First-principles data

| compound | space group | system | method | substitutional energy [eV] |
|---|---|---|---|---|
| RuO2 | P42/mnm | Ge substituting for Ru, 1 in 8 | PET-MAD-S 1.6 (machine-learned potential) | -1.16 |